We ran r2SCAN+rVV10 on the reaction Ga(hfac)2* + F* + Hhfac(g) → Ga(hfac)3* + HF(g) at a top Ga atom (originally bonded to 6 F) on GaF3(01-12) at its sixfold site (2.01 nm² cell) (remark: not checked against measurements; a state may be metastable) and found that its reaction energy of the ligand's uptake is 1.30 eV.
When the reaction LaBr* + Cl* + HBr(g) → LaBr2* + HCl(g) at a top La atom (originally bonded to 8 Cl) on (10-10) LaCl$_{3}$ surface (1.96 nm² cell) is calculated with rev-vdW-DF2//r2SCAN+rVV10 (remark: not checked against measurements), the reaction energy of the ligand's uptake is -0.07 eV.